DFT results

When Ti2N2ICl [#13] is calculated with r²SCAN+rVV10, the ρ_calc is 4.05 g/cc, the energy relative to the most stable decomposition products is -7 meV atom⁻¹ and the cohesive energy of the solid is 5.34 eV/atom. When Cd2PCl2 [#14] is calculated with PBE, the ρ_calc is 4.30 g/cc, the energy relative to the most stable decomposition products is 15 meV atom⁻¹ and the cohesive energy of the solid is 2.31 eV/atom. We ran r²SCAN on calcium imide (CaNH) [#62] and found that its ρ_calc is 2.68 g/cc, its energy relative to the most stable decomposition products is 32 meV atom⁻¹ and its cohesive energy of the solid is 3.96 eV/atom. We ran r²SCAN+rVV10 on ScKCs2Cl6 [#14] (nonmagnetic calculation) and found that its ρ_calc is 2.96 g/cc and its cohesive energy of the solid is 3.94 eV/atom.